Calculated properties

Crystal  Case  Method  Remark  in-plane surface stress τ in the direction of the 5.06 Å cell vector (positive in tension) [N/m]  Surface stress f_⊥ (perpendicular to the 5.06 Å cell edge, positive for tension) [N/m]  abs. shear surface stress (along the 5.06 Å cell axis) [N/m]
antipolar o-Hf0.5Zr0.5O2 (100) film (Pbca, freestanding, 6 cation layers thick)  2 peroxo-type O adatom(s) per 27 Å² surface cell on each side, layer-by-layer Hf/Zr ordering, indices of the 10.0 × 5.2 × 5.1 Å bulk cell  r2SCAN+rVV10  not checked against measurements  -1.80  -0.23  0.00